{"compound": "ZnAl1.75Ga0.25O4", "space_group": "Fd-3m", "system": "random alloy", "method": "HSE06", "calculated band gap with SOC [eV]": 5.76, "calculated bowing parameter b of the energy gap [eV]": 0.53}